Calculated properties

HSE06 hybrid DFT predicts that phosphorus occupying an indium lattice site near the interface of Al2O3 on In-terminated InP(001) (8.6 Å into the InP from interface 2, the lower cation-terminated (001) face of InP against Al2O3, at a site bonded to 4 P) (remark: one site in one model; one charge is only metastable; this method missed its lab check) has a Franck–Condon (vertical) charge transition level, -1 → 0, above the InP valence band edge of 1.35 eV, an ionic relaxation energy in charge state 0 after a vertical transition from charge state -1 of 0.36 eV and a total mass-weighted displacement, 0/-1 of 3.0 amu^½ Å.